crystal	case	functional	remark	isotropic La-139 hyperfine coupling constant of the atom with the largest spin density, charge state +1 [MHz]
vacant O site near the boundary between non-crystalline La₂O₃ and non-crystalline SiO₂	4-coordinated site (all La) in amorphous La₂O₃, 2.2 Å away from interface 2	hybrid DFT (HSE06)	one site in one model; this method missed its lab check	335.8
an O vacancy near the interface of amorphous La2O3 on amorphous HfO2	5.8 Å into the amorphous La2O3 from interface 2, at a site bonded to 4 La	hybrid DFT (HSE06)	one site in one model; this method missed its lab check	351.1